First-principles data

We ran DFT-r2SCAN on Zr5Ti3Tc intermetallic [R3, rhombohedral] and found that its volumetric mass density is 6.39 g cm⁻³, its formation energy ΔEcp relative to the most competing phases is 75 meV atom⁻¹, its atomization energy per atom is 5.49 eV atom⁻¹ and its DOS(EF) is 1.18 per eV per atom.
We ran DFT-PBEsol on tantalum tungsten nitride (TaWN2) [P-6m2, hexagonal] and found that its volumetric mass density is 15.79 g cm⁻³ and its DOS(EF) is 0.40 per eV per atom.
As measured, ReB2 (P63/mmc) has a density of 12.7 g/cm³. When rhenium diboride (ReB2) [R-3m, rhombohedral] is calculated with optB86b-vdW, the volumetric mass density is 12.52 g cm⁻³, the formation energy ΔEcp relative to the most competing phases is 77 meV atom⁻¹ and the DOS(EF) is 0.21 per eV per atom.
We ran r2SCAN+rVV10 on potassium thallium molybdenum oxide (KTlMoO4) [C2/m, monoclinic] and found that its volumetric mass density is 5.26 g cm⁻³, its formation energy ΔEcp relative to the most competing phases is 1 meV atom⁻¹ and its atomization energy per atom is 4.94 eV atom⁻¹.
We ran r2SCAN+U on beryllium vanadium oxide (BeVO2) [P3m1, trigonal] and found that its volumetric mass density is 4.39 g cm⁻³ and its formation energy ΔEcp relative to the most competing phases is 230 meV atom⁻¹.
When AgLaO6TeZn [P2_1, monoclinic] is calculated with DFT-r2SCAN, the volumetric mass density is 7.18 g cm⁻³, the formation energy ΔEcp relative to the most competing phases is 38 meV atom⁻¹ and the atomization energy per atom is 4.55 eV atom⁻¹.
We ran DFT-r2SCAN on LiAlW4Si7N16 [R3m] and found that its volumetric mass density is 6.33 g cm⁻³, its formation energy ΔEcp relative to the most competing phases is 22 meV atom⁻¹ and its atomization energy per atom is 6.16 eV atom⁻¹.
We ran DFT-r2SCAN on Bi2Ge2O7 [P21/c] and found that its volumetric mass density is 6.94 g cm⁻³ and its atomization energy per atom is 4.51 eV atom⁻¹.
When delafossite CuO2Y [R-3m, rhombohedral] is calculated with r2SCAN+U, the volumetric mass density is 4.99 g cm⁻³ and the formation energy ΔEcp relative to the most competing phases is 16 meV atom⁻¹.
When In2KPTe2 [P-4m2, tetragonal] is calculated with r2SCAN+rVV10, the volumetric mass density is 4.79 g cm⁻³, the formation energy ΔEcp relative to the most competing phases is 49 meV atom⁻¹ and the atomization energy per atom is 3.12 eV atom⁻¹.
We ran DFT-PBEsol on scandium hafnium nitride (Sc2Hf5N8) [I4/mmm, tetragonal] and found that its volumetric mass density is 10.18 g cm⁻³, its formation energy ΔEcp relative to the most competing phases is 42 meV atom⁻¹ and its DOS(EF) is 0.13 per eV per atom.
When Eu2Ag7Zn2In8 intermetallic [C2/m, monoclinic] is calculated with DFT-r2SCAN, the volumetric mass density is 8.64 g cm⁻³, the formation energy ΔEcp relative to the most competing phases is 39 meV atom⁻¹, the atomization energy per atom is 2.68 eV atom⁻¹ and the DOS(EF) is 0.36 per eV per atom.
When calcium tin sulfide (CaSn2S2) [P-3m1, trigonal] is calculated with r2SCAN+rVV10, the volumetric mass density is 3.84 g cm⁻³, the formation energy ΔEcp relative to the most competing phases is 134 meV atom⁻¹ and the atomization energy per atom is 4.13 eV atom⁻¹.
When TaRuBi intermetallic [F-43m, cubic] is calculated with r2SCAN+rVV10, the volumetric mass density is 13.36 g cm⁻³, the formation energy ΔEcp relative to the most competing phases is 229 meV atom⁻¹ and the atomization energy per atom is 5.87 eV atom⁻¹.
We ran r2SCAN+rVV10 on InPbBi [P63mc] and found that its volumetric mass density is 9.80 g cm⁻³, its atomization energy per atom is 2.74 eV atom⁻¹ and its DOS(EF) is 0.498 per eV per atom.
When BS3Y4 [Cmmm, orthorhombic] is calculated with DFT-PBEsol, the volumetric mass density is 4.77 g cm⁻³, the formation energy ΔEcp relative to the most competing phases is 28 meV atom⁻¹ and the DOS(EF) is 0.31 per eV per atom.